Calculated properties

With DFT-PBEsol, we obtain for W3Ti2Ta (#123) a heat of formation of 0.02 eV atom⁻¹. With PET-OMAD-S (machine-learned potential), we obtain for WZrN2 (#187) a heat of formation of -0.93 eV atom⁻¹. With MACE-MPA-0 (machine-learned potential), we obtain for Hg2CdMgTe4 (#8) a heat of formation of -0.44 eV atom⁻¹. Calculations on WTiTa2Si4 (#25) with DFT-PBEsol yield a heat of formation of -0.34 eV atom⁻¹. Calculations on Mo4InB2P (P-6m2) with r2SCAN+D3(BJ)+SOC yield a heat of formation of -0.34 eV atom⁻¹. Calculations on PtPdNa4Se4 (#8) with DFT-r2SCAN yield a heat of formation of -0.96 eV atom⁻¹. Calculations on In6NPSb4 (Pmm2) with DFT-r2SCAN yield a heat of formation of -0.12 eV atom⁻¹. With PET-OMAD-S (machine-learned potential), we obtain for MgP4 (#14) a heat of formation of -0.33 eV atom⁻¹. With DFT-r2SCAN, we obtain for PdSi2P3 (#44) a heat of formation of -0.31 eV atom⁻¹. With DFT-PBEsol, we obtain for SnSi5C6 (#21) a heat of formation of -0.05 eV atom⁻¹. Calculations on Ir2Ti6TaHf3 (#160) with MACE-MPA-0 (machine-learned potential) yield a heat of formation of -0.38 eV atom⁻¹. With DFT-PBEsol, we obtain for CdSiN2 (#122) a heat of formation of -0.66 eV atom⁻¹. Calculations on CdCaSrBa2 (#123) with r2SCAN-L (remark: doubtful: it includes the strain energy of another functional's geometry) yield a heat of formation of -0.01 eV atom⁻¹. With DFT (LDA), we obtain for Al2Na2S3Te (#5) a heat of formation of -1.13 eV atom⁻¹. With DFT-r2SCAN, we obtain for GaCu4Zr (#216) a heat of formation of -0.15 eV atom⁻¹. With DFT-r2SCAN, we obtain for Sn2PtEuSi (#107) a heat of formation of -0.67 eV atom⁻¹. Calculations on NbWSi (#59) with SCAN yield a heat of formation of -0.37 eV atom⁻¹. Calculations on SrGe2Br6 (C2/m) with SCAN+rVV10 yield a heat of formation of -1.33 eV atom⁻¹. With DFT-PBEsol, we obtain for InHfMg2 (#123) a heat of formation of -0.11 eV atom⁻¹. Calculations on Mg2CdZnTe4 (I-4) with DFT-r2SCAN yield a heat of formation of -0.80 eV atom⁻¹. With DFT-HSE06, we obtain for Pd2ScLa (#123) (remark: doubtful: it includes the strain energy of another functional's geometry) a heat of formation of -0.93 eV atom⁻¹. Calculations on InSc7O12 (#6) with DFT-PBEsol yield a heat of formation of -3.25 eV atom⁻¹. With vdW-DF3-opt1, we obtain for BiLiCl6 (#149) a heat of formation of -0.99 eV atom⁻¹. With optB86b-vdW, we obtain for Co2AlRu3Cu2 (I4mm) (remark: doubtful: it includes the strain energy of another functional's geometry) a heat of formation of 0.06 eV atom⁻¹. Calculations on Ga4InP4Sb (#160) with DFT-HSE06 (remark: doubtful: it includes the strain energy of another functional's geometry) yield a heat of formation of -0.33 eV atom⁻¹. With DFT-HSE06, we obtain for NiMoTiHf (#99) a heat of formation of -0.21 eV atom⁻¹. Calculations on Ga2Cu2ZrLu (#187) with DFT-PBEsol yield a heat of formation of -0.50 eV atom⁻¹. With DFT-PBEsol, we obtain for pyrite-type GeN2 a heat of formation of 0.04 eV atom⁻¹. With DFT-r2SCAN, we obtain for CaF2 (#58) a heat of formation of -4.17 eV atom⁻¹. In the lab, CaF2 (Fm-3m) shows a formation enthalpy of -290.3 kcal/mol. Calculations on Ga2Na5 (#166) with DFT-PBEsol yield a heat of formation of 0.01 eV atom⁻¹. Calculations on YLa2MgN (#123) with DFT-r2SCAN yield a heat of formation of -0.35 eV atom⁻¹. With vdW-DF3-opt2, we obtain for PbMgSe2 (#164) a heat of formation of -0.89 eV atom⁻¹.